DFT results

1. intermetallic Ta₃Nb₅Co₈ (Cm): r²SCAN+rVV10 (remark: doubtful: it includes the strain energy of another functional's geometry) energy of mixing ΔE_mix (reference states: TaCo and NbCo, both in space group Cmcm) 0.714 meV per atom